At the r2SCAN+D3(BJ)-ATM level, HfTa2W3C6 [P4/mmm] (on the lattice of HfTa2Nb3C6) shows a calculated E_gap of 0.00 eV. According to r2SCAN, MgYPt4 [F-43m] (on the lattice of MgYNi4) has a min. optical phonon freq. at Γ (imag. as negative) of -75.02 cm⁻¹. At the r2SCAN level, In3TeSeS [P3m1, trigonal] shows a ħω_p (directional average) of 3.649 eV, a bare in-plane plasma frequency ωp,ab of 3.479 eV, a free-carrier plasma energy in the c direction of 3.968 eV, a direction-averaged ρλ of 24.59 10⁻¹⁶ Ω m², a basal-plane ρλ of 26.83 10⁻¹⁶ Ω m² and a ρ0 × λ (∥ c) of 21.08 10⁻¹⁶ Ω m². At the r2SCAN level, ZnHgPb2O6 [R3, rhombohedral] (remark: without LO-TO splitting) shows a highest-frequency Γ mode without LO–TO splitting of 575 cm⁻¹.